Simulation summary

HSE gives Mg on B's site next to Si on B's site in BN (space group F-43m) (charge +1, spin 1/2, about Cs symmetry, nucleus: B with 4 N at 1.53 to 1.56 Å, 1.53 Å from the atom with the most spin, mean of 2 alike) a ¹¹B quadrupolar coupling constant CQ of 0.44 MHz, a nuclear quadrupole coupling asymmetry η of 0.33, a Voronoi spin population of the atom of -0.005 electrons, a s-orbital spin population in the atom's PAW sphere of -0.004 electrons and a p contribution to the site's PAW-sphere spin magnetisation of -0.008 electrons.